Computed values

DFT (r2SCAN) predicts that a F substitutional on C complexed with a C-site vacancy in 4H-carborundum (4H polytype, charge +3, on the C site with 4 Si at 1.89 Å and the C site with 4 Si at 1.88 to 1.90 Å) (remark: such values missed their lab check) has an initial-state C 1s core-level shift (CLS) in binding energy vs. pristine bulk, mean over 2 atoms 2.6 Å from the defect centre of 1.48 eV, a C 1s binding energy shift relative to defect-free bulk in the initial-state approximation (single atom 2.7 Å from the defect centre) of 1.38 eV, a C 1s binding energy shift relative to defect-free bulk in the initial-state approximation (single atom 2.8 Å from the defect centre) of 1.39 eV, a C 1s binding energy shift relative to defect-free bulk in the initial-state approximation (single atom 3.4 Å from the defect centre) of 1.44 eV, a C 1s binding energy shift relative to defect-free bulk in the initial-state approximation (single atom 3.8 Å from the defect centre) of 1.15 eV and a C 1s binding energy shift from the defect-free crystal in the initial-state approximation, for one atom 4.4 Å from the defect centre (lower value of 2 site types at this distance) of 1.25 eV.